* monoclinic La4RhPd2 (No. 8): r2SCAN heat of formation -0.69 eV/atom